Calculated properties

| Crystal | Space group | Case | Method | Remark | Result |
|---|---|---|---|---|---|
| beta-Ga2O3 | C2/m | Zn on Ga's site, charge +1, spin 1, on the Ga site with 4 O at a mean 1.84 Å, about Cs symmetry, nucleus: Ga with 6 O at 1.92 to 2.06 Å, 2.04 Å from the atom with the most spin, mean of 2 alike | PBEsol on HSE06 geometries | the isotropic part lacks core polarization | gallium-69 contact hyperfine constant -22.0 MHz; anisotropic part (A∥ − a_iso)/2 of the ⁶⁹Ga hyperfine interaction 0.14 MHz |
| (101) facet of anatase TiO2, fluorinated with 10.3 F per nm² | - | reaction Ti* + 4 F* + SiCl4(g) → Ti vacancy + TiF3Cl(g) + SiFCl3(g) at a top Ti atom (originally bonded to 4 O and 2 F), 1.16 nm² surface cell | r2SCAN+rVV10 | this method missed its lab check on which materials etch | energy change of the overall reaction per etched atom 3.28 eV |